Au2In2TeSe3 (P1) was studied in r²SCAN, where its m_e* equals 0.49 mₑ. Sr2LaSbO6 (C2/m) was studied in r²SCAN, where its m_e* equals 0.62 mₑ. Mg6S2Te3Se (Cm) was studied in LDA, where its m_e* equals 0.19 mₑ. B6P2AsSb3 (P3m1) was studied in mTASK, where its m_e* equals 0.38 mₑ. Within r²SCAN, Cu2NiZrO4 (P2/m) is found to have a m_e* of 0.92 mₑ. Within r²SCAN, ordered In0.25Al0.75Sb0.5As0.5 (R3m) is found to have a m_e* of 0.09 mₑ. Ag4TiGeS6 (P1) was studied in optPBE-vdW (remark: doubtful), where its m_e* equals 1.37 mₑ. Within GGA-PBEsol, InPO4 (Cmmm) is found to have a m_e* of 0.24 mₑ.